Simulation summary

Task: estimate the HSE06 on r²SCAN geometries result for an H atom (neighbours Ga at 1.61 Å (which has 4 O), Ga at 1.79 Å (4 O); nearest O at 2.26 and 2.41 Å) at interstitial H (charge -1; as H on metal; nearest metals Ga at 1.6 Å, Ga at 1.8 Å, Ga at 2.6 Å, Zn at 2.7 Å and Zn at 3.4 Å) in low-density amorphous InGaZnO4 (5.24 g/cm³) (remark: such values missed their lab check, which had only other elements; a learned potential made the glass; usually not the lowest form at this charge).
Answer: quadrupole coupling C_Q of ²H 0.063 MHz and field-gradient asymmetry η 0.63